Calculated properties

BaSrCl₄ [No. 123]
functional: HSE06 hybrid DFT
remark: doubtful: it includes the strain energy of another functional's geometry
mixing energy relative to SrCl₂ and BaCl₂ in the Fm3̄m structure: 7.753 meV per atom